We ran LAK on r²SCAN geometries on an In atom (bonded to 5 O; 3.60 Å from the defect) at an O vacancy (charge +2; the missing O was bonded to 3 Ga; nearest metals Ga at 1.7 Å, Ga at 2.3 Å, Ga at 2.3 Å, Ga at 3.4 Å and Ga at 3.6 Å) in amorphous 1:4:1 indium-gallium-zinc oxide (remark: such values missed their lab check, which had only other elements; a learned potential made the glass; the sign means little, as η is near 1) and found that its C_Q(¹¹⁵In) is -194 MHz. When substitutional zirconium on the gallium site in ordered Ga0.25Al0.75P in P-43m, No. 215 (an ordered alloy) is calculated with DD-RSH-CAM (remark: less sure for a partly filled d or f shell; this method missed its lab check), the transition level ε(+/0) measured from the VBM is 1.79 eV and the transition level ε(+/0) measured down from the CBM is 0.67 eV. When substitutional C on the Si site near the SiO2/4H-SiC(11-20) interface (2.1 Å into the amorphous SiO2 from interface 2, at a site bonded to 4 O) is calculated with DFT-HSE06 (remark: one site in one model; involves a charge that breaks a bond of the interface's own), the total spin magnetization in charge state -1 is 1 Bohr magnetons, the nearest-neighbor distance of the C atom, to O, charge state -1 is 1.193 Å, the q_IAO(C), charge state -1 is 0.76 e and the largest local magnetic moment by Hirshfeld analysis, on C, charge state -1 is 0.53 Bohr magnetons. We ran transition-state theory on ωB97M-V//r²SCAN+rVV10 on the etch step (*O)2SiF(OH) + HCl(g) → (*O)2SiClF + H2O(g) (HCl replacing OH) on a-SiO2 with 4.1 OH/nm² (at a site where one Si atom starts bonded to F at 1.59, O at 1.59, O at 1.61, O at 1.63 Å, 1.45 nm² cell) (remark: r2SCAN+rVV10 missed its lab check on barriers; one patch of a glass that a learned potential made; one site of one small amorphous model; the reference surface relaxed to a lower form; the surface is metastable, as it has a lower form) and found that its log10 k_ads→TS (s⁻¹) at 25 °C, adsorbed state as reactant is -3.9 and its log10 k_ads→TS (s⁻¹) at 250 °C, adsorbed state as reactant is 2.9.